Calculated properties

ordered NbAs$_{0.25}$P$_{0.75}$ (space group #5) ((001) in-plane biaxial strain of +2.4%) was studied in DFT (LDA), where its D(E) averaged from about 0.2 eV below to about 0.2 eV above E$_F$ equals 0.163 states/eV per atom.